Calculated properties

Crystal, Symmetry, System, Functional, Remark, Result
NdSeF (101) surface, #129, "Nd termination above F, from the bulk band edges", DFT-HSE06, 4f levels left out, ionization potential (IP) 5.18 eV
(TaxNb1−x)2O5 (x = 0.875), #15, configurationally random alloy, DFT-HSE06, -, "band gap from the valence band maximum to the conduction band edge near k = (0, 0.56, 0) 4.64 eV; bandgap to the lowest conduction state at the zone-edge wave vector (0.5, 0.5, 0) 4.65 eV; band gap from the valence band maximum to the conduction band edge near k = (0.78, 0.01, −0.27) 4.66 eV; bandgap to the lowest conduction state at the zone-edge wave vector (1, 0, 0) 4.81 eV"